* triclinic C₁₈H₁₂F₃NO₃ [P1̄, #2]: r2SCAN + SOC r2SCAN-calculated gap including spin-orbit effects 2.88 eV
* hexagonal Sn₃Ir₂RhSc₃ [P6̄2m, #189]: DFT (r2SCAN) real part of the relative permittivity at 633 nm 15, imaginary permittivity ε″ at 633 nm 16
* hexagonal WFeLa₃O₆S₃ [P6₃/m, #176]: DFT (r2SCAN) magnetic moment 0.00 Bohr magnetons per atom
* orthorhombic Zn₂PtZr [Cmcm, #63]: DFT (r2SCAN) plasma frequency 4.03 eV, RMS Fermi velocity 4.23 ×10⁵ m/s, ρλ 14.2 ×10⁻¹⁶ Ω m², lowest plasma frequency ωp 3.74 eV, ωp,max 4.24 eV, resistivity–mean free path product along the best axis 12.4 ×10⁻¹⁶ Ω m²